First-principles data

TASK on r2SCAN+rVV10 geometries run on 2H-WS₂ (P63/mmc) substitutionally doped with nitrogen to 5.7×10²⁰ cm⁻³ (1.56% of the sulfur sites), layered bulk, periodic dopants (q = 0), undoped r2SCAN+rVV10 cell, w/o SOC (remark: not checked against measurements) finished: shift on doping of the lowest level into which the conduction band edge splits = 0.024 eV, spectral weight of the lowest level into which the conduction band edge splits = 61 %, shift on doping of the second-lowest level into which the conduction band edge splits = 0.089 eV, spectral weight of the second-lowest level into which the conduction band edge splits = 33 %